At the LC-ωPBE-D3(BJ)/SMD//B3LYP-D4 level, Ge–Ge bond scission in Ge(GeH₃)₃-GeH₃ (Ge cluster model) by aqueous OH⁻ in the presence of N(CH₃)₄⁺ (3 more waters included explicitly, 1 mol dm⁻³ etchant with its components already associated, proceeds directly with no adduct) (remark: this method missed its lab check) shows a ΔG of the reactant complex vs. separated reactants (25 °C) of 18.1 kJ mol⁻¹, a Gibbs energy with respect to the infinitely separated reactants of the intermediate with the bond cleaved and a new group attached to the centre at 25 °C of 102.0 kJ mol⁻¹, a free energy of the hydrogen-transfer transition state TS2 with respect to the isolated reactants at 25 °C of 118.0 kJ mol⁻¹ and a relative free energy of the product complex (PC) at 25 °C, with the sum of the isolated reactants set to zero of 41.9 kJ mol⁻¹.